DFT results

At the r2SCAN+rVV10 level, Ge1 Ni1 Zr1(010) (Pnma) (5.8 Å thick film) shows a vacuum work function of 4.36 eV. According to r2SCAN, the (11-20) surface of IrCo2Pt (R-3m) (13.2 Å film) has a total magnetic moment per atom of 1.26 μB per atom.